Calculated properties

HSE06 ΔSCF on r2SCAN geometries run on baddeleyite (zirconia), complex of a substitutional F impurity at the O site and a Zr monovacancy, charge -3, on the O site with 3 Zr at 2.05 to 2.16 Å, atom: Zr with 6 O at 2.06 to 2.25 Å and 1 F at 2.18 Å, 2.2 Å from the defect (remark: such values missed their lab check, which had only other elements) finished: ΔEB(Zr 3d) relative to the perfect crystal = -0.33 eV
r2SCAN ΔSCF run on HfZrO4 in Pc, vacancy of Zr next to interstitial H, polar orthorhombic phase, Hf and Zr in alternate (001) planes, charge -1, atom: Zr with 6 O at 2.00 to 2.27 Å, 3.7 Å from the defect (remark: such values missed their lab check, which had only other elements) finished: ΔEB(Zr 3d) relative to the perfect crystal = -0.07 eV, initial-state contribution to the Zr 3d core-level shift relative to the perfect crystal = -0.08 eV, ΔEB(Zr 3d) due to final-state effects (vs. the pristine host) = 0.01 eV